According to RPBE on r2SCAN+rVV10 geometries, a shorted capacitor of polar (Pca21) Hf0.5Zr0.5O2 (001) between Mo(110) electrodes (8 cation planes thick, ordered alloy, bcc Mo strained to fit the film, abrupt single-domain model, polarization counted from cubic fluorite, with Mo in place of all the outermost cations and 1 O added for each outermost cation at its top interface, polarized toward the top interface) (remark: the same calculation in HSE06 missed its lab check) has an electron injection barrier at the electrode from which the polarization points away of 1.47 eV, an n-type Schottky barrier with polarisation pointing towards the interface of 2.11 eV, a hole barrier height for polarization directed away from the interface of 2.70 eV and a hole Schottky barrier height with polarization pointing toward the interface of 2.06 eV.
According to RPBE on r2SCAN+rVV10 geometries, a w-Ga0.67Sc0.33N(0001) capacitor (Ta(110) electrodes, shorted, V = 0) (8 cation planes, ordered alloy with the minority cation along zigzag chains, strained bcc Ta electrodes (film lattice), single ferroelectric domain) (remark: the same calculation in HSE06 missed its lab check; the electrode is strained by up to 6.4%; an interface reacted; rough, as the potential in the film isn't linear) has an electron injection barrier at the electrode from which the polarization points away of 1.12 eV, an n-type Schottky barrier with polarisation pointing towards the interface of 1.00 eV, a hole barrier height for polarization directed away from the interface of 2.00 eV and a hole Schottky barrier height with polarization pointing toward the interface of 2.12 eV.
According to PBEsol on r2SCAN+rVV10 geometries, a shorted capacitor of polar (Pca21) Hf0.5Zr0.5O2 (001) on Ti-ended TiN(111) and under Ta-ended TaN(111) (8 cation planes thick, ordered alloy, rock-salt TiN and rock-salt TaN strained to fit the film, abrupt single-domain model, polarization counted from cubic fluorite, polarized toward the top interface) (remark: the same calculation in HSE06 missed its lab check) has an electron injection barrier at the electrode from which the polarization points away of 0.85 eV, an n-type Schottky barrier with polarisation pointing towards the interface of 1.56 eV, a hole barrier height for polarization directed away from the interface of 3.20 eV and a hole Schottky barrier height with polarization pointing toward the interface of 2.49 eV.
According to LDA on r2SCAN+rVV10 geometries, a shorted capacitor of wurtzite Al0.67Sc0.33N (0001) between Mo(110) electrodes (8 cation planes thick, ordered alloy with zigzag chains of the rarer cation, bcc Mo strained to fit the film, single domain, with 1/3 O added for each outermost cation at its top interface, polarized away from the top interface) (remark: the same calculation in HSE06 missed its lab check; an interface reacted) has an electron injection barrier at the electrode from which the polarization points away of 1.09 eV, an n-type Schottky barrier with polarisation pointing towards the interface of 1.09 eV, a hole barrier height for polarization directed away from the interface of 1.68 eV and a hole Schottky barrier height with polarization pointing toward the interface of 1.69 eV.
According to LDA on r2SCAN+rVV10 geometries, a wurtzite-type Ga0.67Sc0.33N(0001) capacitor with Ta-terminated TaC(111) electrodes at zero bias (idealized single-domain stack with sharp interfaces, film of 8 cation planes with minority cations ordered in zigzag chains, its in-plane lattice imposed on TaC (NaCl prototype)) (remark: the same calculation in HSE06 missed its lab check) has an electron injection barrier at the electrode from which the polarization points away of 1.08 eV, an n-type Schottky barrier with polarisation pointing towards the interface of 0.32 eV, a hole barrier height for polarization directed away from the interface of 1.99 eV and a hole Schottky barrier height with polarization pointing toward the interface of 2.74 eV.
According to RPBE on r2SCAN+rVV10 geometries, ferroelectric orthorhombic (Pca2_1) Hf0.5Zr0.5O2(111) sandwiched between short-circuited Pt(111) electrodes (6 cation planes thick, ordered alloy, fcc Pt strained to fit the film, abrupt single-domain model, polarization counted from cubic fluorite, with 1 O removed for each outermost cation at its top interface, polarized toward the top interface) (remark: the same calculation in HSE06 missed its lab check; an electrode reconstructed; the film became polar in the plane at an interface) has an electron injection barrier at the electrode from which the polarization points away of 1.96 eV, an n-type Schottky barrier with polarisation pointing towards the interface of 1.09 eV, a hole barrier height for polarization directed away from the interface of 2.14 eV and a hole Schottky barrier height with polarization pointing toward the interface of 3.01 eV.
According to HSE06 band edges on the r2SCAN+rVV10 line-up, a wurtzite-type Al0.86B0.14N(0001) capacitor with Ta-terminated TaN(111) electrodes at zero bias (8 cation layers thick, ordered alloy with zigzag minority-cation chains, rock-salt TaN strained to match the film, single domain) (remark: this method missed its lab check; an interface reacted) has an electron injection barrier at the electrode from which the polarization points away of 2.30 eV, an n-type Schottky barrier with polarisation pointing towards the interface of 2.39 eV, a hole barrier height for polarization directed away from the interface of 3.58 eV and a hole Schottky barrier height with polarization pointing toward the interface of 3.49 eV.
At the LDA on r2SCAN+rVV10 geometries level, a shorted capacitor of wurtzite GaN (0001) between V(110) electrodes (8 cation planes thick, bcc V strained to fit the film, single domain) (remark: the same calculation in HSE06 missed its lab check; an interface reacted; a band edge is near the Fermi level in r2SCAN+rVV10, so carriers may spill into the film; in GaN, electron barriers came out too high and hole barriers too low) shows an electron injection barrier at the electrode from which the polarization points away of -0.09 eV, an n-type Schottky barrier with polarisation pointing towards the interface of 0.95 eV, a hole barrier height for polarization directed away from the interface of 2.03 eV and a hole Schottky barrier height with polarization pointing toward the interface of 0.99 eV.